Calculated properties

Formula & Symmetry & System & Theory & Remark & Total spin population on the Ga atoms [electrons] & Total spin population on the P atoms [electrons] & Total spin population on the S atoms [electrons] \\
\hline
zinc-blende GaP & F-43m & S on P's site next to S on P's site, charge +1, spin 1/2, about C2v symmetry & DD-PBE0 on HSE06 geometries & this charge is never the stable one & 0.52 & 0.28 & 0.20 \\